Computed values

Crystal  Symmetry  System  Method  Remark  Result
monoclinic ZrO2  P2_1/c, monoclinic  Ag_{Zr} defect, total magnetic moment 1 μB for q = +2 and 0 μB for q = +1, metastable configuration at q = +1  DD-r²SCAN  the same atoms are lower as another defect; the host also self-traps holes; such values missed their lab check  vertical excitation energy from the VBM to the defect level, initial charge state +2 1.97 eV
bixbyite In2O3  Ia-3  Rh on In's site, on the In site with 6 O neighbours at a mean 2.18 Å, net spin 2 μB at charge +2 and 1 μB at charge +1  HISS  the host also self-traps holes; such values missed their lab check  vertical excitation energy from the VBM to the defect level, initial charge state +2 1.60 eV
monoclinic HfO2  P2_1/c, monoclinic  (V_{Hf} + V_{O}) complex, oxygen site having 3 hafnium neighbours, mean distance 2.08 Å, excess of spin-up over spin-down worth 0 μB at charge -2 and 1 μB at charge -3, charge -3 relaxed to a metastable form  r2SCAN  such energies were too low in their lab check  vertical absorption energy for exciting an electron from the defect at charge -3 to the conduction band 1.57 eV
ordered Hf0.5Zr0.5O2  Pc, monoclinic  Ti_{Hf} defect, N↑ − N↓ equivalent to 2 μB at q = +2 and 1 μB at q = +1  r2SCAN  the same atoms are lower as another defect; one charge would lose its carrier to a band; the host also self-traps holes; such energies were too low in their lab check  vertical excitation energy from the VBM to the defect level, initial charge state +2 0.74 eV